Computed values

Compound & Case & Method & Remark & Result \\
\hline
amorphous In-Zn oxide (In:Zn = 1:2) & O atom (bonded to 2 In and 2 Zn; 3.26 Å from the defect) at an O vacancy (charge 0; the missing O was bonded to 5 Zn; nearest metals Zn at 1.7 Å, Zn at 1.8 Å, Zn at 2.0 Å, Zn at 2.1 Å and Zn at 2.5 Å) & DFT-r2SCAN & not checked against measurements; a learned potential made the glass; it may ionize in a larger cell; with the core hole its sign may differ & O 1s XPS binding energy shift (initial-state approximation) referenced to the mean of all O sites in the defect-free film -0.16 eV; initial-state O 1s core-level binding energy shift relative to the same atom in the defect-free structure -0.28 eV \\
gaseous Sc(tBu)Cl & name: (tert-butyl)chloroscandium & ωB97M-V//ωB97X-D3(BJ) & not checked against measurements & IP_ad 5.74 eV \\
wurtzite gallium nitride & magnesium-iron pair (Mg_Ga–Fe_Ga), charge state 0, Cs symmetry & RPBE at r²SCAN's lattice & - & ⟨d(Mg–N)⟩ over 3 N neighbors of the defect Mg 2.020 angstrom \\
isolated Al(ads) on biaxially strained Ir(111) (ε = −3%, compressive) & - & r²SCAN+rVV10 & - & shortest distance to an Ir atom at the most stable adsorption site 2.45 angstrom; height above the topmost atom of the clean surface at the most stable adsorption site 1.94 angstrom; Bader charge q in the most favorable site 1.43 e; unsigned Hirshfeld spin moment of the adatom in its ground-state adsorption site 0.31 μB; hcp-hollow energy minus fcc-hollow energy -0.025 eV \\
H2* → 2 H* on dmpd-precovered Ru(10-15) (1.8 dmpd nm⁻²) & 1.69 nm² cell, dmpd: 2,4-dimethylpentadienyl & optB88-vdW//rev-vdW-DF2 & the same calculation in rev-vdW-DF2 missed its lab check on clean surfaces' barriers; any barrier to entering the layer is left out & transition-state level on the energy profile, with the gas-phase reactant as zero -0.47 eV \\
fluorinated monoclinic HfO2(-111) surface (18.3 F/nm²) & surface Hf atom (bonded to 3 O and 4 F, and to O of the adsorbate; 2.1 Å below the adsorbate-free surface's top heavy atom) beside intact adsorbed acetone, θ = 0.76 nm⁻² & r²SCAN ΔSCF on r²SCAN+rVV10 geometries & its lab check passed, but had no case like this; the surface is metastable, as it has a lower form; its calibration, in a metal, may not carry over; a bond of the surface opens; less sure for a transition metal in a compound & BE(Hf 4f7/2) relative to E_vac of the surface prior to adsorption (single-line experimental calibration) 24.78 eV \\
amorphous gallium zinc oxide with an atomic Ga:Zn ratio of 2:1 & Zn atom (bonded to 4 O; 3.16 Å from the defect) at an O vacancy (charge +2; the missing O was bonded to 2 Ga and 1 Zn; nearest metals Ga at 1.9 Å, Ga at 2.0 Å, Zn at 2.0 Å, Zn at 3.2 Å and Ga at 3.3 Å) & DFT-r2SCAN & such values missed their lab check; a learned potential made the glass; includes a lasting rearrangement of the glass & nuclear quadrupole coupling constant C_Q of ⁶⁷Zn -28.0 MHz; EFG asymmetry parameter η 0.78 \\
monoclinic (P21/c) Hf0.75Zr0.25O2 with Ge on 3.12% of the cation sites & stress-free, one quasi-random Hf23Zr8GeO64 cell & r²SCAN+rVV10 & - & average Bader charge of Ge 2.51 e; average Bader charge of Hf 2.72 e; average Bader charge of Zr 2.69 e; average Bader charge of O -1.35 e \\
w-aluminum nitride & zirconium-scandium pair (Zr_Al–Sc_Al), charge 0, spin 1/2, about C1 symmetry, nucleus: Al with 4 N at 1.84 to 1.91 Å, 5.35 Å from the atom with the most spin & DFT-HSE06 & - & ²⁷Al nuclear quadrupole coupling constant (NQCC) 3.07 MHz; EFG asymmetry parameter η 0.45; spin density integrated over the atom's Voronoi cell 0.005 electrons; net s-electron spin within the atom's projector augmented-wave sphere 0.002 electrons; p-orbital spin population in the atom's PAW sphere 0.001 electrons; integrated d spin density inside the atomic PAW sphere 0.001 electrons \\
amorphous mixed oxide of indium, gallium and zinc in the atomic proportions 3:1:1 & O atom (bonded to 2 In and 1 Zn at 1.82 to 2.07 Å), pristine structure from quench run 6 & DFT-r2SCAN & such values missed their lab check; a learned potential made the glass & ¹⁷O C_Q 4.17 MHz; EFG asymmetry parameter η 0.53 \\
Si(100)-(2×1) with two F atoms per dimer, one at each end & C atom (bonded to 3 H and N; one of 8 alike) of intact adsorbed Ti(NMe2)4, θ = 0.85 nm⁻² & PBEsol ΔSCF on r²SCAN+rVV10 geometries & not checked against measurements; partly dissociated, with a bond stretched by over 18%; at best metastable, as a reacted form is lower & ΔBE(C 1s) referenced to C with 3 H neighbors and one N neighbor in gaseous Ti(NMe2)4, 8-atom average 0.93 eV \\
reaction MoH2Cp2(g) + 5 O2(g) → Mo(s) + 10 CO(g) + 6 H2(g) & - & optB88-vdW//rev-vdW-DF2 & this method missed its lab check, putting depositions too far uphill & reaction energy from total electronic energies -9.31 eV; reaction Gibbs energy at 200 °C with all gaseous species at partial pressures of 1 bar -17.70 eV; reaction Gibbs energy at 300 °C with all gaseous species at partial pressures of 1 bar -19.17 eV; reaction Gibbs energy at 400 °C with all gaseous species at partial pressures of 1 bar -20.64 eV \\
amorphous gallium zinc oxide with an atomic Ga:Zn ratio of 5:1 & O atom (bonded to 2 Ga and 2 Zn; 3.56 Å from the defect) at interstitial H (charge +1; as a hydroxyl; nearest metals Ga at 2.4 Å, Zn at 2.6 Å, Ga at 2.6 Å, Zn at 3.1 Å and Ga at 3.1 Å) & DFT-r2SCAN & not checked against measurements; a learned potential made the glass; includes a lasting rearrangement of the glass; without the cell's charged background, about 0.2 eV higher per unit of positive charge; with the core hole its sign may differ & O 1s XPS binding energy shift (initial-state approximation) referenced to the mean of all O sites in the defect-free film 0.00 eV; initial-state O 1s core-level binding energy shift relative to the same atom in the defect-free structure 0.07 eV \\
intermediate species in the vapor-phase oxidative addition Ni(CO)3 + PH3 → NiH(PH2)(CO)3 & spin multiplicity 1, containing both the breaking and the forming bonds & PBE0-D3(BJ)//ωB97X-D3(BJ) & not checked against measurements & enthalpy at 298 K with respect to the infinitely separated reactants -22.0 kJ/mol \\
α-cristobalite SiO2(101) surface with 4.9 single silanols/nm² & etch step (*O)SiF3 + HCl(g) + H2O(g) → *OH + H2O(g) + SiClF3(g) (HCl breaking the last Si-O back bond, with H2O as the proton's relay; once the site has reacted with 2 HF), 1.63 nm² surface cell & rev-vdW-DF2//r²SCAN+rVV10 & r2SCAN+rVV10 missed its lab check on barriers; a higher saddle may lie on the way; the saddle covers only a later part of the step; the saddle may be that of another motion & barrier height relative to the separated reactants 0.00 eV \\
monoclinic gallium oxide & oxygen-sulfur pair (O_i–S_O), charge 0, at a 3-fold site of O, Cs symmetry, atom: the defect's S, with 1 O and 3 Ga as neighbours & DFT-r2SCAN & - & largest principal self-force constant with all other atoms frozen 42.9 eV/Å²; middle eigenvalue of the on-site force-constant matrix with all other atoms held fixed 20.9 eV/Å²; on-site IFC (softest axis, other atoms fixed) 12.3 eV/Å² \\